[HSE06 ΔSCF on r2SCAN geometries] low-density amorphous structure of InGaZnO4 at 4.75 grams per cubic centimetre, O atom (of a hydroxyl; neighbours Ga at 1.87 Å (which has 4 O), In at 2.21 Å (6 O); H at 0.964 Å; 0.96 Å from the defect) at interstitial H (charge +1; as a hydroxyl; nearest metals Ga at 2.4 Å, In at 2.7 Å, Ga at 3.3 Å, Zn at 3.5 Å and Ga at 3.7 Å) (remark: a learned potential made the glass; without the cell's charged background, about 0.2 eV higher per unit of positive charge): XPS chemical shift ΔEb of the O 1s level relative to its mean in the defect-free film = 2.34 eV
[HSE06 ΔSCF] HfO2/GaN(0001), O atom (bonded to 3 Hf at 2.04 to 2.16 Å; 5.2 Å into the amorphous HfO2 from the interface at the N face (000-1) of GaN) in a stack (remark: atoms' shifts narrowly missed their lab check; one small model of the interface): oxygen 1s binding energy minus its average over the interior of the amorphous HfO2 layer = -0.42 eV